Ag8Al [I4/mmm] by SG4 (remark: doubtful: it includes the strain energy of another functional's geometry) => formation energy per atom -0.04 eV per atom
Co11 Si5 [Pm-3m] by hybrid DFT (HSE06) (remark: doubtful: it includes the strain energy of another functional's geometry) => formation energy per atom -0.32 eV per atom
Ba1 Ga1 In1 O4 [Imma] by DFT (LDA) (remark: doubtful: it includes the strain energy of another functional's geometry) => formation energy per atom -2.17 eV per atom
Ag8 Au2 Zn1 [C2/m] by GAM (remark: doubtful: it includes the strain energy of another functional's geometry) => formation energy per atom 0.02 eV per atom
Bi1 Nb1 O4 [I41/a] by DFT (r2SCAN) => formation energy per atom -2.28 eV per atom
Ba1 Pd1 Si3 [I4mm] by DFT (r2SCAN) => formation energy per atom -0.50 eV per atom
F12 Pb1 Pd2 Sn1 [R-3m] by SevenNet-l3i5 (machine-learned potential) => formation energy per atom -1.72 eV per atom
Ba3 Cd3 Ga6 Li1 Zn2 [C2] by SOGGA11 (remark: doubtful: it includes the strain energy of another functional's geometry) => formation energy per atom -0.34 eV per atom
Ba1 Bi1 Cl6 Li1 [P312] by DFT (r2SCAN) => formation energy per atom -1.93 eV per atom
SmAu2Si2 [I4/mmm] by SCAN+rVV10 (remark: doubtful: it includes the strain energy of another functional's geometry) => formation energy per atom -0.73 eV per atom
Cd1 Mg2 Se4 Zn1 [Cm] by mBEEF (remark: doubtful: it includes the strain energy of another functional's geometry) => formation energy per atom -1.05 eV per atom
Zr3Ti5Au2Ag2 [Imm2] by TM (remark: doubtful: it includes the strain energy of another functional's geometry) => formation energy per atom -0.18 eV per atom
Cd4STe3 [Pmn21] by PBEsol+D3(BJ) (remark: doubtful: it includes the strain energy of another functional's geometry) => formation energy per atom -0.34 eV per atom
Mg2 Mo3 O8 [P63mc] by DFT (LDA) (remark: doubtful: it includes the strain energy of another functional's geometry) => formation energy per atom -2.59 eV per atom
Mo2 Pd3 [I4/mmm] by PET-OMat-S (machine-learned potential) => formation energy per atom -0.06 eV per atom
Au4 Bi1 K8 P2 Sb1 [Imm2] by MACE-MPA-0 (machine-learned potential) => formation energy per atom -0.48 eV per atom
Co5 Fe1 Zr6 [Cmmm] by BEEF-vdW (remark: doubtful: it includes the strain energy of another functional's geometry) => formation energy per atom -0.30 eV per atom
Li2InGaS4 [I-4] by hybrid DFT (HSE06) => formation energy per atom -1.10 eV per atom
Hf1 Pt1 Zn1 [P-62m] by optB86b-vdW (remark: doubtful: it includes the strain energy of another functional's geometry) => formation energy per atom -0.81 eV per atom
Sn8Se5S3 [P1] by rev-vdW-DF2 => formation energy per atom -0.51 eV per atom
IrCu2Al4 [Cmmm] by DFT (r2SCAN) => formation energy per atom -0.53 eV per atom
Nb1 Pd1 Te2 [P21/c], ultrathin sheet, 1-layer by HSE06+D3(BJ) (remark: doubtful: it includes the strain energy of another functional's geometry) => formation energy per atom -0.33 eV per atom
As1 Co1 Te1 [P213] by MACE-MPA-0 (machine-learned potential) => formation energy per atom -0.19 eV per atom
O1 Pb3 Sb2 Sr1 [Imm2] by TM => formation energy per atom -0.65 eV per atom